Simulation summary

- β-Ge3N4 in P63/m, In at the Ge position, 1 of 12 replaced: PBEsol+D3(BJ) (remark: doubtful) net magnetic moment of the simulation cell (spin only) 0.002 μ_B, largest local spin magnetic moment μ_spin 0.000 μ_B
- WS2, vanadium at the W position in a sheet, 8.33% V-doped: LDA (remark: doubtful) net magnetic moment of the simulation cell (spin only) 0.337 μ_B, largest local spin magnetic moment μ_spin 0.099 μ_B
- chalcopyrite MgSiN2, neutral Si vacancy, calculated in a cell of 32 atoms: PBEsol net magnetic moment of the simulation cell (spin only) 3.997 μ_B, largest local spin magnetic moment μ_spin 0.527 μ_B
- ZnMgO2 in P3m1, N at the O position (next to 1 Mg and 3 Zn), doped with 8.33% nitrogen and biaxially strained by +2.4% in the (0001) plane: WC net magnetic moment of the simulation cell (spin only) 1 μ_B, largest local spin magnetic moment μ_spin 0.618 μ_B
- ZnCd3S4 in P3m1, Sb at the Zn position, 1 in every 4, with -2.4% equibiaxial strain parallel to (0001) in the ordered crystal's frame: PBE (remark: doubtful: the moment doesn't fit the electron count, so bands are partly filled on this k-mesh) net magnetic moment of the simulation cell (spin only) 0.667 μ_B, largest local spin magnetic moment μ_spin 0.471 μ_B
- SiSeS in Pban, As substituting for Se, 1 in 16: PBE+D3 net magnetic moment of the simulation cell (spin only) 1 μ_B, largest local spin magnetic moment μ_spin 0.310 μ_B
- SiSe2 in Ibam, neutral F interstitial, calculated in a cell of 36 atoms: PBE+D3(BJ) (remark: doubtful: the moment doesn't fit the electron count, so bands are partly filled on this k-mesh) net magnetic moment of the simulation cell (spin only) 0.867 μ_B, largest local spin magnetic moment μ_spin 0.113 μ_B
- InGa2P2As in P3m1, S substituting for P (next to 4 Ga), 1 in 8: PBE+D4 (remark: doubtful) net magnetic moment of the simulation cell (spin only) 0.000 μ_B, largest local spin magnetic moment μ_spin 0.000 μ_B